rigid-ion Morse (force field) gives GeO$_4$Sn (I$\bar{4}$m2) (biaxially strained by +2% in the (001) plane) a volume per atom of 11.9 A^3/atom.